Simulation summary

## Li₄SSe(112̄0) slab in No. 166, 4.2 Å film
DFT-PBE results
ionization energy: 5.2 eV

## HZO(0 0 1) slab in No. 4, 10.4 Å film
DFT-PBE results
electron affinity: 1.0 eV

## Zr₃Hf₂N₅ in No. 12, neutral Nᵢ center, 30-atom cell, from the pure elements
DFT-PBE results
energy of formation: 2.9 eV

## rhombohedral bismuth selenide, freestanding sheet, 1 layer
r2SCAN+rVV10 results
electron affinity: 5.0 eV

## titanium monosilicide, (010) slab, about 12 Å thick, with Zr for the outermost Ti
DFT-PBEsol results
average nearest-neighbor distance: 2.629 Å
height difference Δz between the highest and lowest atoms: 10.85 Å
nearest-neighbour separation between a substitutional atom and the host film: 2.641 Å

## calcium nitride chloride in No. 166, Ge(N) center, 1 in 7
DFT-r2SCAN results
total magnetization of the cell: 1 μ_B
maximum spin magnetic moment on a single atom: 0.321 μ_B

## yttrium niobate(0 0 1) slab in No. 4, 10.6 Å film
DFT-PBE results
ionization energy: 3.5 eV

## SnGeO₄(0 0 1) slab in No. 13, 7.6 Å film
DFT-PBE results
surface formation energy: 1.4 J m-2